amorphous Al₂O₃ surface at a coverage of 7.2 OH per nm², surface Al atom (bonded to 6 O; 3.5 Å below the adsorbate-free surface's top heavy atom) beside intact adsorbed CH2, surface coverage 0.90 nm⁻²; r2SCAN on r2SCAN+rVV10 geometries (remark: one small patch, and a learned potential made the glass; the surface is metastable, as it has a lower form; at best metastable, as a reacted form is lower; a bond of the surface opens); initial-state Bader charge of Al (no core hole): 2.52 e; Bader atomic charge q(Al) in the core-hole final state, hole charge counted: 2.99 e
AlN(10-10), with one NH2 on each top Al and one H on each top N, Al atom (in AlBr2; bonded to 2 Br, and to 3 N of the surface) of the adsorbed product of the step N-H* + AlBr3 → N-AlBr2* + HBr, coverage 1.08 per nm²; r2SCAN on r2SCAN+rVV10 geometries (remark: the product may have lower forms); initial-state Bader charge of Al (no core hole): 2.38 e; Bader atomic charge q(Al) in the core-hole final state, hole charge counted: 2.42 e; adsorbate's uptake of Bader electrons in response to core ionisation (overstates the charge transfer): 0.49